{"formula": "Au4SiO8", "sg": "No. 115", "xc": "r2SCANh", "calculated direct band gap [eV]": 1.69, "calculated Eg^SOC [eV]": 1.73, "crystallographic density Dx [g/cm^3]": 8.72, "decomposition energy (negative if stable) [meV/atom]": 194}
{"formula": "GdSiBO5", "sg": "No. 14", "xc": "HSE", "calculated VBM–CBM gap [eV]": 7.09}